At the HSE12 level, BiRbFr2H5F (#107) shows a highest zone-center phonon frequency of the computed cell of 1443 1/cm. At the r2SCAN level, lithium metatitanate (#65) shows a highest zone-center phonon frequency of the computed cell of 707.7 1/cm. According to SevenNet-0 (machine-learned potential), rock-salt zinc sulfide has a highest zone-center phonon frequency of the computed cell of 208.7 1/cm. At the SevenNet-l3i5 (machine-learned potential) level, FeSr3O (#221) shows a highest zone-center phonon frequency of the computed cell of 266.2 1/cm. According to SevenNet-l3i5 (machine-learned potential), Zr8Rh3Ni (#89) has a highest zone-center phonon frequency of the computed cell of 219.6 1/cm and a RhZr2–NiZr2 mixing energy (I4/mcm endmembers as reference) of 5.854 meV atom⁻¹. According to r2SCAN, InBiS3 (Pnma) has a highest zone-center phonon frequency of the computed cell of 317.7 1/cm. According to HSE06, Au2Ag4NaRbS4 (#12) has a highest zone-center phonon frequency of the computed cell of 353.5 1/cm. According to PBEsol, Y4Te3Se2S2 (#5) has a highest zone-center phonon frequency of the computed cell of 264.3 1/cm. At the r2SCAN level, Cs2V2TeSSe4 (P1) shows a highest zone-center phonon frequency of the computed cell of 447.2 1/cm and a CsVSSe2–CsVTeSe2 mixing energy (P-1 endmembers as reference) of 25.18 meV atom⁻¹. At the PBEsol level, CaNbVO6 (Cm) shows a highest zone-center phonon frequency of the computed cell of 890.2 1/cm. At the PBEsol level, BeNa2GeSe3S (#1) shows a highest zone-center phonon frequency of the computed cell of 546.1 1/cm, a Na2BeGeSe4–Na2BeGeS4 mixing energy (I-4 endmembers as reference) of 0.611 meV atom⁻¹ and a hole effective mass (harmonic mean over directions) of 0.514 m_0. At the r2SCAN level, Na4Cl3Br (#221) shows a highest zone-center phonon frequency of the computed cell of 202.5 1/cm. According to HSE06, Sn3GeO8 (#148) has a highest zone-center phonon frequency of the computed cell of 704.9 1/cm and a SnO2–GeO2 mixing energy (Pa-3 endmembers as reference) of 4.972 meV atom⁻¹. According to HSE06, FeCaOS (#4) has a highest zone-center phonon frequency of the computed cell of 584.6 1/cm. At the MACE-MPA-0 (machine-learned potential) level, Be3Fe (#123) (-0.8% strain applied along the [110] axis) (remark: not the ground state) shows a highest zone-center phonon frequency of the computed cell of 591.1 1/cm, an energy difference ΔE with respect to the unstrained lattice of 0.355 meV atom⁻¹ and a uniaxial stress (tension positive) of -1.822 GPa. According to r2SCAN+rVV10, magnesium cyanamide (#166) has a highest zone-center phonon frequency of the computed cell of 2144 1/cm.